First-principles data

DFT (LDA) predicts that ordered Ga0.5Al0.5Te (space group P-6m2, #187) (remark: without LO-TO splitting) has a highest Γ-point phonon frequency of 434 cm-1.

PET-OMAD-S (machine-learned potential) gives IrRhHgGa (space group F-43m) (remark: without LO-TO splitting) a highest Γ-point phonon frequency of 181 cm-1.

DFT (r2SCAN) predicts that ordered BeSe0.5Te0.5 (space group I-42d, #122) ((100) plane strained biaxially by +2.25%) (remark: without LO-TO splitting) has a highest Γ-point phonon frequency of 554 cm-1.

DFT-PBEsol gives P2 Pb1 Zn1 (space group I-42d, #122) (remark: without LO-TO splitting) a highest Γ-point phonon frequency of 334 cm-1.

DFT-PBEsol gives Ac1 Ca1 Ga1 O4 (space group I4mm, #107) (in the SrAcGaO4 lattice) (remark: without LO-TO splitting) a highest Γ-point phonon frequency of 598 cm-1.

DFT-PBEsol gives Zn2GeSiN4 (space group I-4) (remark: without LO-TO splitting) a highest Γ-point phonon frequency of 818 cm-1.

DFT-PBEsol gives Al1 Nb1 Zn2 (space group P4/mmm, #123) (remark: without LO-TO splitting) a highest Γ-point phonon frequency of 335 cm-1.

hybrid DFT (HSE06) gives Rh1 Ru1 Ta2 (space group P4/mmm, #123) (remark: without LO-TO splitting) a highest Γ-point phonon frequency of 175 cm-1.

DFT (r2SCAN) predicts that Hf1 Mo1 S8 Sn2 (space group C2/m, #12) ((010) plane strained biaxially by +0.75%) (remark: without LO-TO splitting) has a highest Γ-point phonon frequency of 338 cm-1.

PET-MAD-S 1.6 (machine-learned potential) predicts that Ag8 Au2 In1 Sb1 (space group C2/m, #12) (under an applied pressure of 2.5 GPa) (remark: without LO-TO splitting) has a highest Γ-point phonon frequency of 160 cm-1.

hybrid DFT (HSE06) gives Al3 La2 Pt1 (space group R-3m, #166) (under an applied pressure of 2 GPa) (remark: without LO-TO splitting) a highest Γ-point phonon frequency of 318 cm-1.

DFT-PBEsol predicts that Ba1 Ca1 N2 Pt2 (space group P-4m2, #115) (remark: doubtful: two programs disagree under PBEsol; without LO-TO splitting) has a highest Γ-point phonon frequency of 840 cm-1.